compound	system	method	remark	pre-modification mean ICOHP of the back bonds to O that survive, at surface Ti that becomes bonded to 1 added S [eV]	final-state average ICOHP of the unbroken back bonds to O of surface Ti atoms having 1 added S neighbors [eV]
initially bare tetragonal SrTiO3(001), SrO-ended, after replacing 5.0 O per nm² by S	1.21 nm² cell	r²SCAN+rVV10	from a provisional projection	-4.44	-4.69